DFT results

Within r2SCAN+rVV10, one Cr atom on free-standing pristine monolayer h-BN, at 6% biaxial tension (at the transition state for passing through) is found to have a distortion energy of the sheet of 7.35 eV.
Ru(C₂H₄)(CO)₄⁺ → Ru(C₂H₄)(CO)₃⁺ + CO (gas phase) was studied in ωB97M-V//ωB97X-D3(BJ) (remark: not checked against measurements; far from the other functionals), where its D(0 K) equals 1.01 eV.
Within RPBE on r2SCAN geometries, vacancy-assisted Mo migration in AlNi (Pm3̄m, cubic) (on Al's site, paired with a vacancy of Al) (remark: not checked against measurements; activation energies built on it missed their lab check) is found to have a barrier to long-range 3D migration of 2.06 eV and a highest transition-state energy among the impurity hops, referenced to the ground-state impurity–vacancy complex of 2.06 eV.
Within ωB97M-V//PBE0-D3(BJ), the gas-phase reaction Rh(iPr-amd)3 → Rh(iPr-amd)2 + iPr-amd (iPr-amd: N,N'-diisopropylacetamidinato) (remark: not checked against measurements) is found to have a bond strength as the dissociation enthalpy at T = 298 K of 279.0 kJ mol⁻¹, a Gibbs free energy change of the reaction at 298 K and 1 bar of 199 kJ mol⁻¹, a Gibbs free energy change of the reaction at 500 K and 1 bar of 144 kJ mol⁻¹ and a Gibbs free energy change of the reaction at 700 K and 1 bar of 89 kJ mol⁻¹.